Relaxed structures from a DFT study of OOH adsorbed on Ru(0001) precovered with 1.3 hfac per nm²

They can include metastable forms and reference structures, such as a clean host or a free molecule. Learned potentials proposed many of the starting structures, and made any amorphous part.

A slab (C10F12H3O6Ru100), relaxed in rev-vdW-DF2 with the first 50 atoms held:
131
Lattice="13.5531 0 0 -6.7765 11.7373 0 0 0 25" pbc="T T F"
Ru 0 1.565 6
Ru 2.711 1.565 6
Ru 5.421 1.565 6
Ru 8.132 1.565 6
Ru 10.842 1.565 6
Ru -1.355 3.912 6
Ru 1.355 3.912 6
Ru 4.066 3.912 6
Ru 6.777 3.912 6
Ru 9.487 3.912 6
Ru -2.711 6.26 6
Ru 0 6.26 6
Ru 2.711 6.26 6
Ru 5.421 6.26 6
Ru 8.132 6.26 6
Ru -4.066 8.607 6
Ru -1.355 8.607 6
Ru 1.355 8.607 6
Ru 4.066 8.607 6
Ru 6.776 8.607 6
Ru -5.421 10.955 6
Ru -2.711 10.955 6
Ru 0 10.955 6
Ru 2.711 10.955 6
Ru 5.421 10.955 6
Ru 1.355 0.782 8.138
Ru 4.066 0.782 8.138
Ru 6.777 0.782 8.138
Ru 9.487 0.782 8.138
Ru 12.198 0.782 8.138
Ru 0 3.13 8.138
Ru 2.711 3.13 8.138
Ru 5.421 3.13 8.138
Ru 8.132 3.13 8.138
Ru 10.843 3.13 8.138
Ru -1.355 5.477 8.138
Ru 1.355 5.477 8.138
Ru 4.066 5.477 8.138
Ru 6.777 5.477 8.138
Ru 9.487 5.477 8.138
Ru -2.711 7.825 8.138
Ru 0 7.825 8.138
Ru 2.711 7.825 8.138
Ru 5.421 7.825 8.138
Ru 8.132 7.825 8.138
Ru -4.066 10.172 8.138
Ru -1.355 10.172 8.138
Ru 1.355 10.172 8.138
Ru 4.066 10.172 8.138
Ru 6.777 10.172 8.138
Ru -0.007 1.56 10.245
Ru 5.432 6.249 10.24
Ru 2.707 1.573 10.27
Ru 5.413 1.552 10.274
Ru 8.141 1.564 10.271
Ru 10.833 1.569 10.27
Ru -1.353 3.921 10.268
Ru 1.357 3.908 10.271
Ru 4.055 3.91 10.288
Ru 6.789 3.909 10.257
Ru 9.5 3.911 10.281
Ru -2.71 6.277 10.291
Ru 0.009 6.262 10.282
Ru 2.703 6.266 10.289
Ru 8.139 6.268 10.276
Ru -4.074 8.598 10.306
Ru -1.353 8.607 10.287
Ru 1.351 8.613 10.281
Ru 4.047 8.613 10.253
Ru 6.794 8.617 10.254
Ru 5.419 10.947 10.263
Ru -5.401 10.954 10.281
Ru -2.699 10.952 10.288
Ru 0.006 10.952 10.3
Ru 2.709 10.953 10.282
Ru 9.52 0.773 12.335
Ru 12.16 0.811 12.307
Ru 5.494 3.128 12.325
Ru 8.133 3.097 12.343
Ru 10.843 3.112 12.33
Ru -1.362 5.499 12.33
Ru 4.098 5.506 12.31
Ru 6.79 5.499 12.333
Ru 9.536 5.466 12.334
Ru -2.676 7.843 12.348
Ru 0.006 7.821 12.341
Ru 2.693 7.822 12.338
Ru 5.391 7.822 12.285
Ru -4.044 10.162 12.342
Ru -1.342 10.169 12.341
Ru 1.366 10.171 12.341
Ru 6.727 10.207 12.338
Ru 1.323 0.758 12.384
Ru 4.044 0.806 12.355
Ru 6.793 0.768 12.363
Ru -0.057 3.115 12.384
Ru 1.392 5.471 12.371
Ru 4.122 10.167 12.386
Ru 2.783 3.153 12.451
Ru 8.135 7.816 12.505
O 6.792 2.516 13.864
O 3.27 1.811 14.092
O 1.841 4.252 14.082
O 5.521 9.839 14.074
C 2.039 1.218 14.349
C 0.712 3.478 14.337
O 7.023 5.692 14.338
C 5.702 8.445 14.283
C 0.834 2.029 14.45
C 7.726 6.834 14.515
C 7.153 8.144 14.498
F 9.686 5.538 14.933
H 0.006 1.544 14.971
F -0.6 5.376 15.031
H 7.714 8.922 15.028
F -3.802 10.824 14.989
F 3.454 8.348 15.117
H 6.887 3.94 15.17
O 6.791 2.96 15.299
C 2.161 0.117 15.401
C -0.191 4.121 15.39
C 8.937 6.596 15.41
C 4.746 7.983 15.383
F -3.791 7.656 15.516
F -1.307 3.389 15.614
F 4.751 6.644 15.553
F -5.812 11.303 15.706
F 2.702 0.591 16.539
F 0.46 4.253 16.565
F 5.067 8.546 16.574
F 8.548 6.246 16.653

A slab (C10F12H3O6Ru100), relaxed in rev-vdW-DF2 with the first 50 atoms held:
131
Lattice="13.5531 0 0 -6.7765 11.7373 0 0 0 25" pbc="T T F"
Ru 0 1.565 6
Ru 2.711 1.565 6
Ru 5.421 1.565 6
Ru 8.132 1.565 6
Ru 10.842 1.565 6
Ru -1.355 3.912 6
Ru 1.355 3.912 6
Ru 4.066 3.912 6
Ru 6.777 3.912 6
Ru 9.487 3.912 6
Ru -2.711 6.26 6
Ru 0 6.26 6
Ru 2.711 6.26 6
Ru 5.421 6.26 6
Ru 8.132 6.26 6
Ru -4.066 8.607 6
Ru -1.355 8.607 6
Ru 1.355 8.607 6
Ru 4.066 8.607 6
Ru 6.776 8.607 6
Ru -5.421 10.955 6
Ru -2.711 10.955 6
Ru 0 10.955 6
Ru 2.711 10.955 6
Ru 5.421 10.955 6
Ru 1.355 0.782 8.138
Ru 4.066 0.782 8.138
Ru 6.777 0.782 8.138
Ru 9.487 0.782 8.138
Ru 12.198 0.782 8.138
Ru 0 3.13 8.138
Ru 2.711 3.13 8.138
Ru 5.421 3.13 8.138
Ru 8.132 3.13 8.138
Ru 10.843 3.13 8.138
Ru -1.355 5.477 8.138
Ru 1.355 5.477 8.138
Ru 4.066 5.477 8.138
Ru 6.777 5.477 8.138
Ru 9.487 5.477 8.138
Ru -2.711 7.825 8.138
Ru 0 7.825 8.138
Ru 2.711 7.825 8.138
Ru 5.421 7.825 8.138
Ru 8.132 7.825 8.138
Ru -4.066 10.172 8.138
Ru -1.355 10.172 8.138
Ru 1.355 10.172 8.138
Ru 4.066 10.172 8.138
Ru 6.777 10.172 8.138
Ru -0.007 1.562 10.247
Ru 5.415 1.541 10.269
Ru 2.709 1.571 10.269
Ru 8.138 1.552 10.265
Ru 10.838 1.568 10.268
Ru -1.353 3.915 10.275
Ru 1.351 3.907 10.269
Ru 4.053 3.92 10.293
Ru 6.789 3.922 10.26
Ru 9.504 3.914 10.292
Ru -2.713 6.26 10.29
Ru 0.003 6.261 10.28
Ru 2.702 6.261 10.284
Ru 5.431 6.269 10.264
Ru 8.139 6.262 10.274
Ru -4.06 8.598 10.286
Ru -1.346 8.609 10.289
Ru 1.351 8.61 10.287
Ru 4.062 8.604 10.273
Ru 6.783 8.621 10.255
Ru 0.004 10.945 10.289
Ru 2.709 10.948 10.276
Ru -5.41 10.954 10.264
Ru -2.704 10.953 10.282
Ru 5.418 10.95 10.261
Ru 9.527 0.752 12.332
Ru 12.163 0.764 12.316
Ru 5.478 3.088 12.299
Ru 8.141 3.064 12.335
Ru 10.847 3.107 12.337
Ru -1.384 5.488 12.335
Ru 4.149 5.501 12.333
Ru -2.67 7.848 12.344
Ru 0.01 7.812 12.338
Ru 2.691 7.842 12.339
Ru -4.056 10.152 12.334
Ru -1.353 10.171 12.338
Ru 1.363 10.167 12.341
Ru 4.07 10.178 12.333
Ru 6.769 10.21 12.32
Ru 1.32 0.744 12.384
Ru 4.032 0.799 12.357
Ru 6.79 0.768 12.369
Ru -0.058 3.115 12.395
Ru 2.774 3.157 12.441
Ru 6.782 5.439 12.408
Ru 9.482 5.441 12.369
Ru 1.393 5.46 12.355
Ru 5.416 7.882 12.383
Ru 8.155 7.882 12.418
O 6.776 2.375 13.82
O 3.249 1.849 14.079
O 1.852 4.283 14.079
O 5.381 5.648 14.091
O 8.174 5.607 14.061
C 2.015 1.258 14.337
C 0.715 3.527 14.339
C 5.489 7.017 14.333
C 0.813 2.08 14.441
C 8.104 6.966 14.356
C 6.81 7.626 14.458
H -0.011 1.602 14.975
F -0.596 5.433 15.012
F 3.19 7.202 15.019
H 6.826 8.575 14.997
F -3.152 7.108 15.074
F -3.643 11.052 15.163
C 2.139 0.198 15.427
O 6.738 2.445 15.351
C -0.181 4.185 15.388
C 4.479 7.476 15.384
H 6.633 3.418 15.454
C 9.106 7.319 15.454
F -1.293 3.455 15.634
F 4.556 8.807 15.618
F -5.791 11.232 15.583
F -4.547 8.605 15.841
F 8.897 6.542 16.543
F 2.425 0.767 16.62
F 0.48 4.338 16.555
F 4.687 6.84 16.559

A slab (C10F12H3O6Ru100), relaxed in rev-vdW-DF2 with the first 50 atoms held:
131
Lattice="13.5531 0 0 -6.7765 11.7373 0 0 0 25" pbc="T T F"
Ru 0 1.565 6
Ru 2.711 1.565 6
Ru 5.421 1.565 6
Ru 8.132 1.565 6
Ru 10.842 1.565 6
Ru -1.355 3.912 6
Ru 1.355 3.912 6
Ru 4.066 3.912 6
Ru 6.777 3.912 6
Ru 9.487 3.912 6
Ru -2.711 6.26 6
Ru 0 6.26 6
Ru 2.711 6.26 6
Ru 5.421 6.26 6
Ru 8.132 6.26 6
Ru -4.066 8.607 6
Ru -1.355 8.607 6
Ru 1.355 8.607 6
Ru 4.066 8.607 6
Ru 6.776 8.607 6
Ru -5.421 10.955 6
Ru -2.711 10.955 6
Ru 0 10.955 6
Ru 2.711 10.955 6
Ru 5.421 10.955 6
Ru 1.355 0.782 8.138
Ru 4.066 0.782 8.138
Ru 6.777 0.782 8.138
Ru 9.487 0.782 8.138
Ru 12.198 0.782 8.138
Ru 0 3.13 8.138
Ru 2.711 3.13 8.138
Ru 5.421 3.13 8.138
Ru 8.132 3.13 8.138
Ru 10.843 3.13 8.138
Ru -1.355 5.477 8.138
Ru 1.355 5.477 8.138
Ru 4.066 5.477 8.138
Ru 6.777 5.477 8.138
Ru 9.487 5.477 8.138
Ru -2.711 7.825 8.138
Ru 0 7.825 8.138
Ru 2.711 7.825 8.138
Ru 5.421 7.825 8.138
Ru 8.132 7.825 8.138
Ru -4.066 10.172 8.138
Ru -1.355 10.172 8.138
Ru 1.355 10.172 8.138
Ru 4.066 10.172 8.138
Ru 6.777 10.172 8.138
Ru 8.125 1.565 10.243
Ru 6.774 8.62 10.243
Ru 0.002 1.572 10.271
Ru 2.712 1.564 10.273
Ru 5.409 1.551 10.269
Ru 10.846 1.56 10.253
Ru -1.359 3.906 10.281
Ru 1.348 3.907 10.28
Ru 4.046 3.915 10.289
Ru 6.761 3.926 10.261
Ru 9.483 3.922 10.264
Ru -2.713 6.253 10.286
Ru -0.002 6.254 10.289
Ru 2.701 6.256 10.293
Ru 5.416 6.264 10.27
Ru 8.13 6.263 10.269
Ru -4.056 8.601 10.268
Ru -1.35 8.605 10.285
Ru 1.347 8.602 10.297
Ru 4.056 8.602 10.286
Ru -2.707 10.947 10.276
Ru -5.424 10.96 10.267
Ru -0.001 10.95 10.303
Ru 2.706 10.957 10.279
Ru 5.415 10.951 10.262
Ru 1.402 0.755 12.326
Ru 4.035 0.752 12.337
Ru 2.712 3.109 12.336
Ru 5.417 3.067 12.332
Ru 8.068 3.093 12.308
Ru -1.364 5.486 12.346
Ru 1.358 5.454 12.335
Ru -2.684 7.83 12.339
Ru -0.004 7.805 12.344
Ru 2.688 7.824 12.342
Ru 1.335 10.147 12.347
Ru -4.058 10.176 12.331
Ru -1.36 10.159 12.341
Ru 4.093 10.215 12.347
Ru 6.827 10.181 12.307
Ru 12.268 0.735 12.444
Ru 6.761 0.759 12.355
Ru 9.479 0.766 12.365
Ru -0.018 3.084 12.371
Ru 10.821 3.132 12.357
Ru 4.083 5.45 12.368
Ru 6.769 5.455 12.401
Ru 9.44 5.466 12.358
Ru 5.412 7.86 12.392
Ru 8.145 7.879 12.371
O 6.77 2.516 13.85
O -0.888 2.13 14.11
O 5.37 5.63 14.1
O 8.171 5.683 14.09
O 4.512 11.389 14.115
C 5.446 6.998 14.348
C 8.063 7.051 14.329
C 10.158 0.415 14.369
C 11.426 2.697 14.369
C 6.74 7.658 14.444
C 10.243 1.858 14.478
F 2.042 10.229 14.937
H 9.383 2.336 14.958
F -1.228 4.858 14.953
F 3.128 7.243 14.981
F -3.194 7.271 15.026
H 6.723 8.617 14.965
H 6.579 3.935 15.178
O 6.839 2.993 15.309
C -2.028 3.825 15.391
C 4.423 7.435 15.396
C 9.064 7.527 15.381
C 2.452 11.472 15.371
F 8.117 0.45 15.613
F -4.584 8.858 15.605
F 10.323 4.352 15.686
F 4.546 8.737 15.718
F -1.469 3.385 16.539
F 4.566 6.709 16.528
F 3.083 11.265 16.547
F 8.858 6.897 16.56
